Computed values

compound & system & functional & remark & isotropic ¹¹⁹Sn hyperfine coupling a [MHz] & axial ¹¹⁹Sn hyperfine coupling b (A∥ = a + 2b) [MHz] \\
\hline
tetragonal rutile tin dioxide & Zn$_\text{Sn}$ center, charge +1, spin 3/2, about Cs symmetry, nucleus: Sn with 6 O at 2.03 to 2.07 Å, 4.71 Å from the atom with the most spin, mean of 2 alike & hybrid DFT (HSE06) & a lower, rearranged state exists; the isotropic part lacks core polarization & 7.31 & 0.11 \\